Computed values

hydroxylated hexagonal La2O3(0001), with 10.0 OH per nm², reaction O-H* + Zr(NMe2)4 → O-Zr(NMe2)3* + HNMe2 (first ligand exchange), 1.20 nm² cell by HSE06-D3(BJ)//r2SCAN+rVV10 (remark: not checked against measurements; includes a rearrangement after desorption) → product desorption energy -0.26 eV
bare β-Ga2O3(010), etch step *Ga + *OH + HBr(g) → *Ga-Br + H2O(g) (HBr turning OH into H2O; once the site has reacted with 1 HBr), 1.37 nm² cell by RPBE//r2SCAN+rVV10 (remark: not checked against measurements; includes a rearrangement after desorption; the surface is metastable, as it has a lower form) → desorption energy of the gas-phase product 0.64 eV
amorphous Si₂N₂O with 1.7 × 10¹⁴ NH₂/cm², 3.4 × 10¹⁴ OH/cm² and 3.4 × 10¹⁴ NH/cm², etch step (*O)SiF3 + HF(g) → *OH + SiF4(g) (HF breaking the last Si-O back bond, with a neighbouring group of the surface as the proton's relay; once the site has reacted with 2 HF; the site also has a dative bond to *NH2), at the Si (initially F 1.64/1.64/1.67 Å, N 1.74 Å, O 1.77 Å) where the 1.77 Å bond breaks, 1.18 nm² cell area by r2SCAN+rVV10 (remark: not checked against measurements; a better way to the gas may need less; its edge-sharing tetrahedra may be unusually reactive; one patch of a glass that a learned potential made; one site of one small amorphous model; other bonds change too; the reference surface relaxed to a lower form; the surface is metastable, as it has a lower form) → desorption energy of the gas-phase product 0.32 eV
otherwise clean GaN(101̄0) surface, reaction Al(CH3)2* + H* → AlCH3* + CH4(g) (elimination from an adsorbed fragment; the group's CH3 leaves with the other site's H) at two bonded surface atoms (Ga-H and N-Al(CH3)2), lateral cell area of 1.32 nm² by ωB97M-V//r2SCAN+rVV10 (remark: not checked against measurements; the surface rearranged as it relaxed) → product desorption energy 0.35 eV
Al(111) with a terrace F coverage of 8.2 nm⁻², etch step *AlF + *F → AlF2(g) (the Al is an adatom, and takes F from the terrace), A = 1.10 nm² per surface cell by r2SCAN+rVV10 (remark: not checked against measurements; includes a rearrangement of the surface; other bonds change too; the open-shell product is less sure) → E_des of the gaseous product 2.75 eV
monoclinic HfO₂(1̄11) with a hydroxylated surface: terminal OH 2.3 nm⁻², bridging OH 2.3 nm⁻², H₂O 2.3 nm⁻², reaction O-H* + Ti(OiPr)4 → O-Ti(OiPr)3* + iPrOH (first ligand exchange), lateral cell area of 1.31 nm² by r2SCAN+rVV10 (remark: not checked against measurements; includes a rearrangement after desorption) → product desorption energy -0.01 eV
α-cristobalite SiO₂(101) at a hydroxyl coverage of 4.9 nm⁻² (one OH per silanol Si), reaction O-As(NMe2)2* + H2O → O-As(NMe2)(OH)* + HNMe2 (co-reactant's ligand exchange; following O-H* + As(NMe2)3 → O-As(NMe2)2* + HNMe2; the grafted As is bonded to one O of the surface), lateral cell size 1.63 nm² by RPBE//r2SCAN+rVV10 (remark: not checked against measurements; includes a rearrangement after desorption) → gaseous product desorption energy -1.29 eV
otherwise clean InN(10-10), reaction NH3(g) + C2H5* → NH2* + C2H6(g) (exchange with a surface group; the molecule's H atom bonds to the surface group's C atom, and the rest of the molecule stays on the surface) at a surface In atom, a neighbouring N bears H, 1.61 nm² cell by RPBE//r2SCAN+rVV10 (remark: not checked against measurements; includes a rearrangement after desorption) → product desorption energy -0.77 eV
2×1-reconstructed Si(100) surface with each dimer atom capped by a single hydrogen atom, reaction Si-H* + InMe2(dmp) → Si-InMe(dmp)* + CH4 (ligand exchange on a hydrogen-ended surface; dmp = 3-dimethylaminopropyl), lateral cell size 1.18 nm² by HSE06-D3(BJ)//r2SCAN+rVV10 with a ωB97M-V cluster correction (remark: not checked against measurements; includes a rearrangement after desorption) → gaseous product desorption energy -0.09 eV
(0001) surface of β-Si₃N₄ with 6.0 NH₂ nm⁻² and 6.0 NH nm⁻², etch step (*N)2(*NH)Si(NH2) + HF(g) + NH3(g) → (*N)(*NH)SiF(NH2) + *NH + NH3(g) (HF breaking the Si-N back bond (to *N), with NH3 as the proton's relay), A = 1.50 nm² per surface cell by rev-vdW-DF2//r2SCAN+rVV10 (remark: not checked against measurements; a better way to the gas may need less) → E_des of the gaseous product 0.29 eV